DFT results

| compound | space group | case | functional | remark | result |
|---|---|---|---|---|---|
| Cu4CdHgCl8 | Amm2 | - | GFN1-xTB (tight binding) | - | Debye temperature from elastic constants 136.7 K |
| Cd3Mg2S6Zn | P2/m, monoclinic | uniaxial strain ∥ [001]: -1% | PET-OMat-S (machine-learned potential) | - | strain energy Es 0.542 meV per atom; stress along the uniaxial loading direction (positive for tension) -0.872 GPa |
| Ni2Si4VZr | P4mm, tetragonal | - | r2SCAN | - | calculated energy band gap 0.00 eV |
| BaPbAl4S8 | P422 | +1.5% biaxial strain in the (100) plane | MACE-MPA-0 (machine-learned potential) | - | strain energy Es 2.803 meV per atom; mean in-plane stress σ∥ (positive = tensile) 1.177 GPa |
| Mg2MoInO6 | R3 | - | PBEsol+DMFT | - | calculated energy band gap 0.00 eV |
| KHg4Bi3 | P4/mmm | -4.5% biaxial strain in the (001) plane | PET-OMat-S (machine-learned potential) | - | strain energy Es 9.309 meV per atom; mean in-plane stress σ∥ (positive = tensile) -0.836 GPa |
| HfZrO4 | Pm | - | MACE-MPA-0 (machine-learned potential) | - | bulk modulus K 223 GPa |
| NS3F | Pc | - | SOGGA11 | doubtful | hole effective mass mh* harmonically averaged over directions 3.512 m_e |